Simulation summary

According to GFN1-xTB (tight binding), C1 Si5 (#156) (at 2 GPa) has a density of states N(E) averaged over approximately EF ± 0.2 eV of 0.047 states/eV per atom.
At the PBEsol level, Cl5 Cs2 Tl1 (#107) shows a me* of 0.61 m_e.
At the optB86b-vdW level, Pt1 S2 Se2 Sn1 (#187) shows a bulk modulus B of 49 GPa.
According to vdW-DF-cx, Fe2 P1 Si1 Sr1 (#107) (lattice fixed to that of CaFe2SiP) has a density of states N(E) averaged over approximately EF ± 0.2 eV of 0.721 states/eV per atom.
According to HISS, Na2SnGeCl6 (R3) (on the lattice of Na2SnGeBr6) (remark: doubtful: a control may not isolate what it is meant to, or may not be quite as described; without LO-TO splitting) has an ω_max(Γ) of 319 cm-1.
At the PBEsol level, Hf2 Hg3 In6 La1 (#12) shows a bulk modulus B of 79 GPa.
At the r2SCAN level, Al1 In2 Mg2 Rh1 (#12) shows a mean Al–neighbor distance (12 nearest neighbors) of 2.983 Å and a mean In–neighbor distance (12 nearest neighbors) of 2.994 Å.
At the PET-OMat-S (machine-learned potential) level, ordered Ba0.125Sr0.875Si2 (#6) shows a ΔEf of -0.31 eV per atom.
According to r2SCAN, Hf3 Se2 (#139) (remark: doubtful: it includes the strain energy of another functional's geometry) has a ΔEf of -1.07 eV per atom.
According to PBEsol, Be5 Cd1 Hg1 S7 (#160) has a cell volume per atom of 16.8 Å³/atom.
At the r2SCAN level, Al6 B1 Ga1 N8 (#115) (-1% biaxial strain parallel to (001)) shows a unit cell dimension a of 6.026 Å, a unit-cell edge length c of 4.321 Å, a density of 3.751 g/cm^3, an average nearest-neighbour interatomic distance of 1.796 Å, a min. Ga–1NN distance of 1.939 Å and a longest Ga bond length in the first coordination shell of 1.939 Å.
According to PET-OMat-S (machine-learned potential), Al1 Cr2 Mo1 (#225) (remark: without LO-TO splitting) has an ω_max(Γ) of 340 cm-1.
According to PBEsol, Ge1 Nb1 Si1 V1 (#25) has a ΔEf of -0.31 eV per atom.
According to HSE12s, La1 Ru1 Si3 (#107) has a lowest Γ-point phonon frequency excluding acoustic modes (imaginary reported as negative) of 143.6 cm-1.
At the HSE06 level, Al1 Bi1 O3 (#12) ((001) plane strained biaxially by +2%, remaining dimensions unchanged) shows an average nearest-neighbour interatomic distance of 1.926 Å, a min. O–1NN distance of 1.850 Å and a longest O bond length in the first coordination shell of 2.075 Å.
At the PBEsol level, As2 Mg1 Zn2 (#164) shows a bulk modulus B of 68 GPa.